Simulation summary

| compound | symmetry | case | theory | remark | result |
|---|---|---|---|---|---|
| lone strontium atom on a free-standing one-layer h-BN membrane with a 21.8° pentagon/heptagon tilt grain boundary of the B-B bonded type | - | deposited from above, final relaxed position | r2SCAN+rVV10 | - | Q_B(Sr) 0.80 e; atomic moment of strontium by Hirshfeld analysis 1.07 μB; net spin moment 2 μB; minimum Sr–N distance 2.75 Å; minimum Sr–B distance 2.87 Å |
| single Sr atom on a pristine 2D InSe sheet, one monolayer thick and freestanding | - | where the atom settles on the sheet | r2SCAN+rVV10 | - | Q_B(Sr) 1.47 e; minimum Sr–Se distance 2.93 Å |
| interstitial Sr in amorphous InGaZnO4 | - | charge state +2, ground-state site in each structural model, averaged over models | r2SCAN meta-GGA | a learned potential made the glass | Q_B(Sr) 1.63 e; net spin moment 0 μB |
| one Sr atom on free-standing pristine monolayer GaS | - | where it lands | r2SCAN+rVV10 | - | Q_B(Sr) 1.57 e; atomic moment of strontium by Hirshfeld analysis 0.00 μB; net spin moment 0 μB; minimum Sr–S distance 2.71 Å |
| one Sr atom on free-standing graphene with a six-atom hole (one ring) | - | where it lands | r2SCAN+rVV10 | - | Q_B(Sr) 1.57 e; atomic moment of strontium by Hirshfeld analysis 0.07 μB; net spin moment 1.04 μB; minimum Sr–C distance 2.76 Å |
| Sr adatom on free-standing 1H-TaS2 monolayer with a Ta monovacancy | - | where the atom settles on the sheet | rev-vdW-DF2 | - | Q_B(Sr) 1.49 e; atomic moment of strontium by Hirshfeld analysis 0.00 μB; net spin moment 0 μB; minimum Sr–S distance 2.67 Å |
| Sr dissolved interstitially in low-k organosilicate glass (SiCOH) with two CH3 groups for every three Si | - | charge state q = +2, arithmetic mean over cells | r2SCAN meta-GGA | the glass is a bond-switching model | Bader charge of Sr at the transition state of migration 1.72 e; total magnetisation at the diffusion saddle point 0 μB; nearest-neighbor distance of Sr at the transition state of migration 2.41 Å; E_strain(TS) of the amorphous host, migration 1.56 eV |
| interstitial Sr in amorphous Si3N4 | - | charge state 0, ground-state site in each structural model, averaged over models | r2SCAN meta-GGA | a learned potential made the glass; the guest binds to a flaw of the glass in some cells | Q_B(Sr) 1.58 e; net spin moment 0 μB |
| tetragonal strontium titanium oxide | I4/mcm | Va_O-Va_Sr, charge 0, on the O site with 2 Ti at 1.96 Å and 4 Sr at 2.67 to 2.85 Å, atom: Sr with 11 O at 2.60 to 2.92 Å, 2.8 Å from the defect | r2SCAN meta-GGA | - | ground-state Bader charge of Sr 1.62 e; Bader charge difference Δq of Sr (defective minus pristine crystal) -0.01 e |